{"formula": "tetragonal BaTiO3", "sg": "P4mm", "case": "Rh on Ba's site", "xc": "DD-RSH-CAM", "remark": "the perfect host is probably unstable at 0 K", "nearest-neighbour Rh–O distance, charge state 0 [Å]": 1.98, "displacement of Rh from the lattice site in charge state 0 [Å]": 1.42, "nearest-neighbour Rh–O distance, charge state -1 [Å]": 2.06, "displacement of Rh from the lattice site in charge state -1 [Å]": 1.67}
{"formula": "ordered Hf₀.₅Zr₀.₅O₂", "sg": "Cmmm, No. 65", "case": "Rh_Zr defect", "xc": "DD-RSH-CAM", "remark": "this charge state isn't settled", "nearest-neighbour Rh–O distance, charge state -5 [Å]": 1.98, "displacement of Rh from the lattice site in charge state -5 [Å]": 1.32}
{"formula": "HfO2", "sg": "P42/nmc", "case": "Rh on Hf's site", "xc": "DD-RSH-CAM", "remark": "this charge state isn't settled", "nearest-neighbour Rh–O distance, charge state 0 [Å]": 1.92, "displacement of Rh from the lattice site in charge state 0 [Å]": 0.34, "nearest-neighbour Rh–O distance, charge state -1 [Å]": 1.99, "displacement of Rh from the lattice site in charge state -1 [Å]": 0.34, "nearest-neighbour Rh–O distance, charge state -2 [Å]": 2.21, "displacement of Rh from the lattice site in charge state -2 [Å]": 0.02}